DFT results

With DFT-r2SCAN, we obtain for vacancy-mediated migration of Ca in cubic NiSi2 (nickel disilicide) (Fm-3m, no. 225) (substitutional on the Si site, paired with V_Si) (remark: not checked against measurements; activation energies built on it missed their lab check) a barrier to long-range 3D migration of 2.08 eV and a highest saddle-point energy for solute jumps, relative to the most stable solute–vacancy pair of 2.08 eV.
With DFT (LDA), we obtain for ZrO2 (polar orthorhombic, No. 29) doped with Ta on 6.25% of cation sites and N on 3.12% of anion sites (σ = 0, Zr30Ta2O62N2 SQS (one configuration), homogeneous P reversal through Pbcm, O anions traversing the metal planes) (remark: the same calculation in r2SCAN+rVV10 missed its lab check; real films switch at far lower fields) a forward-switching intrinsic Ec, from the steepest gradient of the energy–polarization path of 15.0 MV/cm and an intrinsic coercive field from max. dE/dP along the path, backward switching of 15.0 MV/cm.